[r2SCAN] Hf3Zr3ZnBi2 [P31m], neutral Hf-on-Bi antisite (Hf_Bi), calculated in a cell of 27 atoms: DOS near EF (about ±0.4 eV) = 0.669 states/eV per atom
[r2SCAN+rVV10] TiRhCo4 [F-43m], Zr replacing Ti (Zr_Ti), 1 out of 4 (remark: doubtful): DOS near EF (about ±0.4 eV) = 0.945 states/eV per atom, spin polarisation in the vicinity of the Fermi level = -56.76 %, M_tot per cell = 27.32 Bohr magnetons, maximum site-projected spin moment = 1.866 Bohr magnetons
[PBEsol+SOC] Cr2GaC MAX phase: DOS near EF (about ±0.4 eV) = 0.903 states/eV per atom
[PBEsol] C15b MgPrNi4, neutral Mg vacancy defect (v_Mg), calculated in a cell of 24 atoms: DOS near EF (about ±0.4 eV) = 1.837 states/eV per atom, spin polarisation in the vicinity of the Fermi level = 68.29 %, M_tot per cell = 4.356 Bohr magnetons, maximum site-projected spin moment = 1.669 Bohr magnetons
[r2SCAN] CuPtSb [F-43m], neutral Cu vacancy defect (v_Cu), calculated in a cell of 24 atoms: DOS near EF (about ±0.4 eV) = 0.477 states/eV per atom
[HSE06] WPt6Au [P4/mmm], neutral Pt-on-W antisite, 32-atom cell: DOS near EF (about ±0.4 eV) = 0.661 states/eV per atom
[HSE06] NaCl-type LaSb: DOS near EF (about ±0.4 eV) = 0.084 states/eV per atom
[PBEsol] Ca2NbPt3Ge4 [P-4m2], neutral Pt-on-Ge antisite (Pt_Ge) (site 2 of 3), calculated in a cell of 30 atoms: DOS near EF (about ±0.4 eV) = 0.510 states/eV per atom
[PBEsol] Ca2Rh3Ni [R-3m], Pt replacing Ni (Pt_Ni), 1 out of 4: DOS near EF (about ±0.4 eV) = 0.935 states/eV per atom
[optPBE-vdW] RuCo2CuAl4 [R-3m], neutral Co vacancy, 32-atom cell: DOS near EF (about ±0.4 eV) = 0.513 states/eV per atom
[r2SCAN] TaS2 [R-3m]: DOS near EF (about ±0.4 eV) = 0.461 states/eV per atom
[optB86b-vdW] NbVC [P3m1], Ge substituting for C (next to 6 V), 1 in 12: DOS near EF (about ±0.4 eV) = 0.683 states/eV per atom